When In$_{2}$N$_{4}$ScY (R$\bar{3}$m) is calculated with GGA-PBEsol, the long-wavelength refractive index (mean over directions) is 3.003. We ran rSCAN on WC-type CTa (sheared by +1.12% between the [11$\bar{2}$0] and [1$\bar{1}$00] axes) and found that its density of states within about 0.2 eV of the Fermi level is 0.799 states/eV per atom and its mean Fermi velocity is 3.754 10⁵ m/s. We ran GGA-PBEsol on Ge$_{2}$HfV$_{2}$Zr (I4mm) and found that its density of states within about 0.2 eV of the Fermi level is 0.543 states/eV per atom, its shear modulus (Hill average) is 80.01 GPa, its Young's modulus (Hill average) is 206.3 GPa, its elastic constant C11 is 211.5 GPa, its elastic constant C12 is 165.9 GPa and its elastic constant C13 is 100.8 GPa. When CdF$_{2}$I$_{2}$Rb$_{2}$ (I4/mmm) ((001)-plane biaxial strain: -0.5%) is calculated with GGA-PBEsol, the lowest optical phonon at the zone centre (negative if imaginary) is 35.86 cm⁻¹, the mean electronic relative permittivity is 3.433, the long-wavelength refractive index (mean over directions) is 1.853 and the birefringence (extraordinary less ordinary index) is 0.155. We ran v2-sregTM on Li2YBiTe4 (P2/m) (remark: doubtful) and found that its mean electron effective mass is 0.29 m_e. When HfNb2Si2C5 (R3m) is calculated with r2SCAN-L, the formation energy is -0.03 eV/atom. We ran r²SCAN on Mg$_{3}$Si$_{2}$ (P4/mbm) and found that its density is 2.252 g/cm³, its mean distance to the nearest neighbour is 2.607 Å, its lattice constant a is 6.890 Å, its lattice constant c is 4.009 Å and its mean distance from the Mg site to its first shell of neighbours is 2.838 Å. When NbHfO4 (I-4m2) (at 8 gigapascals) is calculated with r²SCAN, the lattice constant a is 3.969 Å, the lattice constant c is 9.910 Å, the density is 7.136 g/cm³, the mean distance to the nearest neighbour is 2.024 Å, the shortest distance from Hf to its first shell of neighbours is 2.030 Å and the longest distance from Hf to its first shell of neighbours is 2.111 Å. When KNaRbSb (F$\bar{4}$3m) is calculated with HSE06, the formation energy is -0.45 eV/atom. When AuIr$_{4}$Ni (P4/mmm) is calculated with WC, the density of states within about 0.2 eV of the Fermi level is 1.144 states/eV per atom. When Ge$_{5}$SiSn$_{4}$ (Cm) is calculated with r²SCAN, the density of states within about 0.2 eV of the Fermi level is 0.015 states/eV per atom. When PdTaZn$_{2}$ (P4/mmm) is calculated with r²SCAN, the formation energy is -0.26 eV/atom. When Ba$_{2}$InZn (P4/mmm) is calculated with r²SCAN, the volume is 36.8 Å³/atom. We ran HSE06 on Cd4ZnSTe4 (R3m) (-1.5% biaxial strain in the (11-20) plane, other dimensions held) and found that its calculated band gap is 1.20 eV. When F$_{4}$MoN$_{2}$ (P$\bar{1}$) (-0.8% uniaxial deformation along [100]) is calculated with HSE06, the largest spin moment on one atom is 1.215 μB. We ran GGA-PBEsol on Br$_{4}$K$_{2}$Pb (C2/m) and found that its hole mass (harmonic mean over directions) is 0.983 m_e, its shear modulus (Hill average) is 7.19 GPa, its Young's modulus (Hill average) is 18.34 GPa, its Poisson's ratio (Hill average) is 0.276 and its longitudinal speed of sound in a polycrystal is 2.385 km/s. When In4Al2P3As3 (P3m1) (at 4 GPa) is calculated with HSE06, the calculated band gap is 1.69 eV. We ran HSE06 on CuMnPt$_{8}$ (P4/m) (remark: not the ground state; doubtful: it includes the strain energy of another functional's geometry) and found that its formation energy is -0.28 eV/atom. We ran r²SCAN on Ag$_{3}$Al$_{2}$GaLi$_{3}$Sc$_{3}$ (Imm2) (+1% equibiaxial strain in (001), other strain components zero) and found that its energy relative to the unstrained cell is 1.844 meV/atom and its mean in-plane stress, positive in tension is 1.713 GPa. When CuSn$_{4}$ (Ccce) is calculated with GGA-PBEsol, the density of states within about 0.2 eV of the Fermi level is 0.430 states/eV per atom, the shear modulus (Hill average) is 17.63 GPa, the Young's modulus (Hill average) is 48.27 GPa, the Poisson's ratio (Hill average) is 0.369, the longitudinal speed of sound in a polycrystal is 3.331 km/s and the transverse speed of sound in a polycrystal is 1.517 km/s. When CdO$_{5}$Zn$_{4}$ (R3m) is calculated with r2SCAN-L, the calculated band gap is 0.37 eV. We ran PET-OMAD-S (machine-learned potential) on In$_{2}$NbRh$_{4}$Ta$_{3}$ (Amm2) ((010)-plane biaxial strain: +1.6%) (remark: without LO-TO splitting) and found that its highest zone-center phonon frequency is 225 cm-1. When AgCu$_{4}$ (I4/m) is calculated with GGA-PBEsol, the volume is 12.4 Å³/atom. When YAgSe2 (P212121) is calculated with PET-OMat-S (machine-learned potential) (remark: without LO-TO splitting), the highest zone-center phonon frequency is 215 cm-1. When CsKSSb$_{2}$Se$_{3}$ (P1) ((001)-plane biaxial strain: -1.5%) is calculated with HSE06, the calculated band gap is 2.26 eV. We ran GGA-PBEsol on CsLuO$_{2}$ (P6$_{3}$/mmc) and found that its elastic Debye temperature is 311.9 K. When Co$_{3}$Mn (Pm$\bar{3}$m) is calculated with LDA (remark: without LO-TO splitting), the highest zone-center phonon frequency is 291 cm-1. When Br$_{5}$CsRb$_{3}$Tl (P1) is calculated with MACE-MPA-0 (machine-learned potential), the volume is 43.6 Å³/atom. We ran HISS on Ni3IrCo4 (C222) (remark: doubtful: the cell isn't fully relaxed) and found that its density of states within about 0.4 eV of the Fermi level is 0.314 states/eV per atom, its spin polarisation near the Fermi level is -37.52 % and its largest spin moment on one atom is 2.142 μB. When As$_{2}$BaCaLi$_{2}$ (P$\bar{3}$m1) is calculated with MACE-MPA-0 (machine-learned potential), the volume is 23.7 Å³/atom. We ran PET-OMat-S (machine-learned potential) on AgAs$_{3}$Ti$_{2}$ (P$\bar{4}$m2) and found that its volume is 17.6 Å³/atom. When CdMg$_{3}$S$_{3}$Se (R3m) is calculated with SOGGA, the formation energy is -1.09 eV/atom.